Simulation summary

Calculations on Pb₇S₂Se₂Te₃ (100) in P-1 (8.9 Å film) with AM05 yield an IP of 4.45 eV.

With r²SCAN, we obtain for the neutral gallium vacancy in GaFe₄Ge₃ in R3 (32-atom cell, from the pure elements) (remark: doubtful) a formation energy E_f of 1.20 eV.

Calculations on WTi₆O₁₂ (10-11) in R-3 (11.3 Å film) with r²SCAN yield a mean distance to the closest neighbouring atom of 1.926 Å, a slab thickness d between the centres of the outermost atoms of 9.988 Å and a minimum atomic pair distance r_min of 1.777 Å.

With PBEsol, we obtain for the neutral indium vacancy (site 5 of 5) in GaIn₅P₄Sb₂ in P3m1 (36-atom cell) (remark: doubtful: the moment doesn't fit the electron count, so bands are partly filled on this k-mesh) a net magnetic moment of the simulation cell (spin only) of 0.555 μB and a largest atomic spin magnetic moment of 0.139 μB.

With PBEsol, we obtain for a two-dimensional structure of BiSb₃SeTe₅ (remark: doubtful) an electron affinity χ of 4.30 eV.

With r²SCAN, we obtain for a substitutional fluorine impurity at the oxygen site (site 7 of 8) in W₂CuLaO₈ in P-1 (1 in 16) a net magnetic moment of the simulation cell (spin only) of 1 μB and a largest atomic spin magnetic moment of 0.384 μB.

Calculations on a neutral palladium-on-silver antisite in AgPdV₂S₄ in P-3m1 (32-atom cell) with PBEsol yield a mean density of states in a window of roughly ±0.4 eV centred on EF of 0.465 states/eV per atom.

Calculations on Ni₃Sr₂ (10-10) in P-3m1 (3.5 Å film) with r²SCAN+rVV10 yield a net magnetic moment μ of 0.35 Bohr magnetons per atom.